Computed values

At the optB88-vdW level, Cu<sub>5</sub>Ni<sub>3</sub> in No. 65 shows a N(E) within ~0.2 eV of E<sub>F</sub> of 0.887 states/eV per atom. At the r²SCAN level, Ba2Ag4In3Ga in P-4m2 (+1% uniaxial strain along [110], other dimensions held) shows a N(E) within ~0.2 eV of E<sub>F</sub> of 0.646 states/eV per atom, a strain energy of 0.377 meV per atom and a σ (uniaxial, tension positive) of 0.580 GPa. According to GGA-PBEsol, Ti<sub>5</sub>Ta<sub>4</sub>Co in No. 123 has a N(E) within ~0.2 eV of E<sub>F</sub> of 1.511 states/eV per atom. According to r²SCAN, SnHfMoSe6 in P3m1 has a N(E) within ~0.2 eV of E<sub>F</sub> of 0.200 states/eV per atom. At the GGA-PBEsol level, ordered Pd<sub>4</sub>Se<sub>0.5</sub>S<sub>0.5</sub> in No. 81 (uniaxial [100] strain of -1.6%) shows a N(E) within ~0.2 eV of E<sub>F</sub> of 0.475 states/eV per atom, a strain energy of 1.721 meV per atom and a σ (uniaxial, tension positive) of -2.330 GPa. According to HSE, MoCrGaC in No. 164 has a N(E) within ~0.2 eV of E<sub>F</sub> of 0.371 states/eV per atom. At the GGA-PBEsol level, TiTaCo<sub>4</sub>Ni<sub>2</sub> in No. 25 shows a N(E) within ~0.2 eV of E<sub>F</sub> of 0.870 states/eV per atom, a spin polarization near E<sub>F</sub> of -41.89 %, a highest spin moment of any atom of 0.843 μB, a spin-orbit-induced magnetic anisotropy energy (positive for an easy axis) of -0.012 meV per atom, a magnetocrystalline anisotropy energy per unit volume (positive values favor an easy axis) of -0.169 MJ/m³ and an orbital magnetic moment of the most magnetic element of 0.029 μB. According to GGA-PBEsol, MnRh<sub>2</sub>Ga in No. 139 has a N(E) within ~0.2 eV of E<sub>F</sub> of 0.641 states/eV per atom, an average v<sub>F</sub> of 2.191 10⁵ m/s, a spin polarization near E<sub>F</sub> of 86.29 % and a highest spin moment of any atom of 3.375 μB. At the SOGGA level, TaV<sub>2</sub> in No. 65 (uniaxial [100] strain of +0.8%) shows a N(E) within ~0.2 eV of E<sub>F</sub> of 1.607 states/eV per atom. At the MS2 level, Co<sub>4</sub>Ga<sub>3</sub>Sn in No. 123 (uniaxial [100] strain of +1.5%) shows a N(E) within ~0.2 eV of E<sub>F</sub> of 0.549 states/eV per atom. According to WC, MgAl<sub>2</sub>Te<sub>4</sub> in No. 97 (under an applied pressure of 4 GPa) has a N(E) within ~0.2 eV of E<sub>F</sub> of 0.073 states/eV per atom. At the GGA-PBEsol level, Sc<sub>2</sub>IrCoGa<sub>4</sub> in No. 38 (-1% (001) biaxial strain) shows a N(E) within ~0.2 eV of E<sub>F</sub> of 0.703 states/eV per atom, a strain energy of 2.415 meV per atom and an average in-plane stress (tensile positive) of -2.225 GPa.